Calculated properties

[TM] ordered RuAl0.5Ga1.5 (C2, no. 5): formation energy = -0.57 eV per atom
[HSE12] Sc3SiTe2(010) slab (C2/m, no. 12), t_film = 18.0 Å: density of states within about 0.2 eV of the Fermi level = 0.315 states/eV per atom
[MEAM (force field)] MnFe3Ni (R3m, no. 160) (remark: without LO-TO splitting): highest zone-center phonon = 250 cm⁻¹
[hybrid DFT (HSE06)] Sc3Zn2In (P4/mmm), W substituting for Sc (8-fold site), 1 in 12: density of states within about 0.4 eV of the Fermi level = 0.442 states/eV per atom
[hybrid DFT (HSE06)] Pt4NiCu5 (C2/m, no. 12): density of states within about 0.2 eV of the Fermi level = 0.324 states/eV per atom, spin polarisation near the Fermi level = -18.00 %, largest spin moment on one atom = 1.406 μB
[DFT-PBEsol] Li3UO4(100) slab (I4/mmm, no. 139), t_film = 8.9 Å (remark: doubtful): work function = 2.08 eV
[DFT (r2SCAN)] Ti5Ru4Zn (P4/mmm, no. 123), neutral V_Ti (site 1 of 3), 40-atom supercell: mean outward shift of the defect site's first shell of neighbours = 0.011 Å, largest shift of a host atom = 0.145 Å
[r²SCAN-L] Cu2ZnGeS2Te2 (Fmm2, no. 42): volume = 22.8 Å³ per atom
[DFT-PBEsol] ZrTa2NbN4 (P-6m2, no. 187): theoretical band gap = 0.00 eV
[optPBE-vdW] LaYRu4 (F-43m, no. 216), neutral V_Y, 24-atom supercell: density of states within about 0.4 eV of the Fermi level = 1.301 states/eV per atom
[rev-vdW-DF2] Ta2WTe3S3 (Cm): formation energy = -0.64 eV per atom
[DFT (LDA)] ScGaAl (Pnma), (001) surface, 7.9 Å film (remark: doubtful: it includes the strain energy of another functional's geometry): surface energy = 1.54 J/m²
[hybrid DFT (HSE06)] ZrW4Mo5(101) slab (P4/mmm, no. 123), t_film = 6.2 Å: work function = 3.80 eV
[hybrid DFT (HSE06)] HfTiCu(110) slab (I4mm, no. 107), t_film = 8.6 Å: work function = 4.07 eV
[r²SCAN+D3(BJ)-ATM] Ti3Sn (Pm-3m, no. 221): density of states within about 0.4 eV of the Fermi level = 1.328 states/eV per atom
[DFT (r2SCAN)] C14 TaCo2, Sc_Ta, 1 out of 12: substitution energy = -0.23 eV
[GAM] ordered Ta1.25Nb0.75N3 (Pm, no. 6) (remark: doubtful: it includes the strain energy of another functional's geometry): formation energy = -0.28 eV per atom
[OFR2] La4Pt3Au (Pmm2, no. 25), neutral V_La (next to 2 Au and 5 Pt), 32-atom supercell, elemental reference states (remark: doubtful: it includes the strain energy of another functional's geometry): formation energy = 3.34 eV
[PBEsol+SOC] Be8PO7 (Cc, no. 9), pair in the middle configuration (remark: doubtful: it includes the strain energy of another functional's geometry): interaction energy of the pair (negative for attraction) = -1.251 eV
[DFT-PBEsol] ordered W0.4Mo0.6, film, in (110) orientation,, roughly 9 Å in thickness, outermost Mo sites occupied by Co: magnetic moment = 0.06 μB per atom
[r²SCAN+D3(BJ)] Ca2CdO3 (Immm, no. 71): electron effective mass = 0.36 electron masses
[DFT (r2SCAN)] Mg2PdBi (P4/mmm), Zn substituting for Mg, 1 in 16: substitution energy = 0.53 eV
[r²SCAN+SOC] CaLa5S8 (I-4), neutral S vacancy (site 1 of 2), 28-atom cell: density of states within about 0.4 eV of the Fermi level = 0.527 states/eV per atom
[DFT-PBEsol] Zr6CO2(10-10) slab (P-31m, no. 162), t_film = 9.7 Å: density of states within about 0.2 eV of the Fermi level = 0.884 states/eV per atom